First-principles data

We ran DFT (PBEsol) on Ta2W2MoN5 [P3m1, No. 156] and found that its resistivity at 300 K is 45.1 μΩ cm. When MgCoGa [I4mm, No. 107] is calculated with PBEsol+DMFT, the largest lasting moment of a d shell in the paramagnet is 0.364 μB, the largest instantaneous moment of a d shell is 1.365 μB and the mass enhancement of the quasiparticles is 1.702. When α-oxygen (O) is calculated with DFT (r2SCAN), the largest spin moment on one atom is 0.830 μB. When LiLuS2 [I41/amd, No. 141] is calculated with hybrid DFT (HSE06), the formation energy is -2.00 eV/atom. We ran DFT (r2SCAN) on LaTi2AlC [P4/mmm] and found that its volume is 19.0 Å³/atom. We ran PET-OMat-S+D3(BJ) (machine-learned potential) on NaBeBi [P63/mmc, No. 194] and found that its shear modulus (Hill average) is 28.89 GPa, its Young's modulus (Hill average) is 68.09 GPa, its elastic constant C11 is 132.5 GPa, its elastic constant C12 is 41.77 GPa, its elastic constant C13 is -9.85 GPa and its elastic constant C33 is 57.38 GPa. When ScAsO4 [I41/a, No. 88] is calculated with DFT (PBEsol), the electron effective mass is 0.85 m_e. We ran hybrid DFT (HSE06) on CeScSi [I4/mmm, No. 139] (-3% (001) biaxial strain, out-of-plane dimension fixed) and found that its magnetic moment is 0.64 μB/atom.